Simulation summary

Formula & Case & Theory & Remark & Si 2p3/2 CLS (ref.: Si bonded to 3 C and 1 Cl in gas-phase TMSCl) [eV] \\
\hline
GaN(10-10), with one F on each top Ga and one H on each top N & Si atom (in C3H9Si; bonded to 3 C, and to F of the surface) of reacted SiMe3Cl (split into C3H9FSi (with F from the slab, with no bond to the surface) and Cl (on Ga)), 1.01 nm⁻² coverage & HSE06 ΔSCF on r2SCAN+rVV10 geometries & not checked against measurements; other products may be lower & 0.12 \\